First-principles data

crystal; theory; remark; harmonic free energy of adsorption at 10 Pa and 200 °C [eV]; harmonic free energy of adsorption at 10 Pa and 300 °C [eV]; harmonic free energy of adsorption at 10 Pa and 400 °C [eV]
CH3F surface species on an Al3Ti(110) slab with aluminum termination; optB88-vdW//rev-vdW-DF2; the same calculation in rev-vdW-DF2 missed its lab check on binding energies; 0.74; 0.93; 1.12
SiI2 adsorbed on Ni/Si-terminated NiSi(111); RPBE//rev-vdW-DF2; "the same calculation in rev-vdW-DF2 missed its lab check on binding energies; the surface itself rearranges; a bond is so stretched that an adsorbate may be little more than its pieces; some starts fell apart, so it may be short-lived"; -0.43; -0.16; 0.11
SiH3Br adsorbed on Si-terminated ZrSi2(021) (axes c < a < b); r2SCAN+rVV10//rev-vdW-DF2; the same calculation in rev-vdW-DF2 missed its lab check on binding energies; 0.66; 0.90; 1.13
HN(CH3)2 adsorbed on Si-terminated CoSi2(111); rev-vdW-DF2; this method missed its lab check on binding energies; 0.07; 0.33; 0.58
HF/Mo(321); rev-vdW-DF2; this method missed its lab check on binding energies; 0.43; 0.63; 0.84
AlHBr2(ads) on Al3Sc(111) with Al/Sc termination; rev-vdW-DF2; "this method missed its lab check on binding energies; some starts fell apart, so it may be short-lived"; -0.66; -0.41; -0.17
WF4/W(110); r2SCAN+rVV10//rev-vdW-DF2; the same calculation in rev-vdW-DF2 missed its lab check on binding energies; -3.48; -3.20; -2.93
surface-bound SiCl2 on (10-11)-oriented hexagonal MoSi2 with silicon termination; r2SCAN+rVV10//rev-vdW-DF2; "the same calculation in rev-vdW-DF2 missed its lab check on binding energies; some starts fell apart, so it may be short-lived"; -1.42; -1.16; -0.90
CH2NH on Si-terminated C54-TiSi2(111); r2SCAN+rVV10//rev-vdW-DF2; the same calculation in rev-vdW-DF2 missed its lab check on binding energies; -0.59; -0.31; -0.05
CH3C(CH2)CH3 adsorbed on Si-terminated Mo5Si3(110); rev-vdW-DF2; this method missed its lab check on binding energies; -0.01; 0.27; 0.54
ScI3 adsorbed on Sc/Si-terminated ScSi(010) (axes c < a < b); optB88-vdW//rev-vdW-DF2; the same calculation in rev-vdW-DF2 missed its lab check on binding energies; -2.92; -2.64; -2.36
N2O adsorbed on Pt(111); optB88-vdW//rev-vdW-DF2; the same calculation in rev-vdW-DF2 missed its lab check on binding energies; 0.84; 1.04; 1.25